compound, case, functional, result
aluminum nitride, "pair made of Ca on the Al site and Ga on the Al site, charge 0, spin 1/2, about C1 symmetry, nucleus: N with 2 Al at 1.90 to 1.93 Å, 1 Ga at 1.95 Å and 1 Ca at 2.22 Å, with the most spin", HSE06 hybrid DFT, a_iso(¹⁴N) 25.2 MHz; ¹⁴N anisotropic hyperfine constant b (A∥ = a + 2b) 36.1 MHz; ¹⁴N NQCC 4.79 MHz; EFG asymmetry (Vxx − Vyy)/Vzz 0.24; Voronoi atomic spin population ρ 0.759 electrons; l = 0 projected spin population in the atom's PAW sphere 0.019 electrons
h-boron nitride, "pair made of Al on the B site and O on the N site, at the measured lattice, charge 0, spin 1/2, about Cs symmetry, nucleus: N with 3 B at 1.45 to 1.51 Å and 1 Al at 2.26 Å, 1.51 Å from the atom with the most spin", HSE06 hybrid DFT, a_iso(¹⁴N) 30.8 MHz; ¹⁴N anisotropic hyperfine constant b (A∥ = a + 2b) 4.44 MHz; ¹⁴N NQCC 0.80 MHz; EFG asymmetry (Vxx − Vyy)/Vzz 0.59; Voronoi atomic spin population ρ 0.089 electrons; l = 0 projected spin population in the atom's PAW sphere 0.010 electrons
gallium(III) nitride, "Hg on the Ga site, charge +1, spin 1, about Cs symmetry, nucleus: N with 3 Ga at 1.95 to 1.96 Å and 1 Hg at 2.29 Å, with the most spin, mean of 2 alike", PBEsol on HSE06 geometries, a_iso(¹⁴N) 5.37 MHz; ¹⁴N anisotropic hyperfine constant b (A∥ = a + 2b) 6.94 MHz; ¹⁴N NQCC 1.93 MHz; Voronoi atomic spin population ρ 0.324 electrons